Computed values

crystal  symmetry  case  method  remark  result  measured
Ga3Ti2Zr3 (11-20)  P6_3/mcm  -  r²SCAN  -  surface formation energy 2.04 J/m2  -
B4C  Cm  -  QSGW with the vertex  -  fundamental gap from vertex-corrected quasiparticle self-consistent GW 4.16 eV; minimum direct band gap from QSGW with vertex corrections 4.49 eV  B4C (R-3m): band gap 2.09 eV (boron carbide, exact stoichiometry not stated; later revised value); B4C (icosahedral, R-3m): band gap 2.0 eV
Os2Zr (11-22)  P6_3/mmc  -  r²SCAN  -  surface formation energy 2.84 J/m2  -
Ag2PrZn3  P6/mmm  -  r²SCAN  -  compression modulus 89 GPa  -
Ti2MoGe2  P4/mbm  (111) surface  r²SCAN  -  workfunction 4.34 eV  -
CsCuO2  Cmcm  -  the study of doping limits (r²SCAN, against HSE06's band edges)  -  n-type Fermi-level pinning position below the conduction band edge -0.60 eV; p-type Fermi-level pinning energy above the valence-band maximum 1.22 eV  -
anti-K2NiF4-type Ba4Bi2O  -  -  r²SCAN+rVV10  -  magnetic moment per atom 0.00 μB/atom  -
Ge2LaPt2 (30-2)  P2_1/c  -  r²SCAN  -  workfunction 3.98 eV  -
PbBi2S4  Pnma  -  r²SCAN  -  compression modulus 34 GPa  bulk modulus 43.9 GPa (galenobismutite, single crystal, single-crystal X-ray diffraction)
BaPt2SnBi  P21/m  (101) surface  r²SCAN+rVV10  -  surface formation energy 0.95 J/m2  -
Cd4O9Ta2  P-3c1  -  r²SCAN  -  compression modulus 152 GPa  -
Bi3Cl4O4Sm  P4mm  -  HSE  -  E_f -1.74 eV/atom  -
AlCo4Zr  F-43m  -  r²SCAN  -  mean atomic volume 13.0 Å3/atom  -
GeHoSi  Cmcm  -  r²SCAN  -  mean atomic volume 20.4 Å3/atom  -
Al8As7Sb  F-43m  -  derived from a search for surface states (r²SCAN)  -  semi-local surface gap normalised to the bulk value, Eg,surf/Eg,bulk 81 %  -
In3AlO6  R-3  interstitial Mg  a hydrogen-like model (on r²SCAN's band mass)  a hydrogen-like estimate  donor ionization energy 0.03 eV; deepest defect transition level, from the nearer of the VBM and CBM 0.12 eV  -
K3NpO6  P2_1/c  -  r²SCAN  -  density 4.11 g/cm3; decomposition energy (negative if stable) 121 meV atom⁻¹; cohesive energy Ec 4.46 eV/atom  -
Zr4SnS8  R-3m  -  r²SCAN+rVV10  -  E_f -1.60 eV/atom  -
MgO2Zn  P3m1  Mg-site Ag (Ag_Mg)  r²SCAN, against HSE06's band edges  -  donor ionization energy 2.74 eV; acceptor transition level relative to the valence band maximum 1.64 eV; deepest defect transition level, from the nearer of the VBM and CBM 1.64 eV  -
AlGeTe  R-3m  -  DD-RSH-CAM with spin-orbit coupling  -  calculated energy band gap 1.44 eV  -
GaPt2Sb  P-6m2  -  r²SCAN  -  E_f -0.55 eV/atom  -
AlCu4Er  P-6m2  -  r²SCAN  4f moments left out  magnetic moment per atom 0.00 μB/atom  -
Ti4Co4Ge7  I4/mmm  -  r²SCAN  -  magnetic moment per atom 0.00 μB/atom  -
fcc Pr  -  -  r²SCAN  4f moments left out  magnetic moment per atom 0.00 μB/atom  -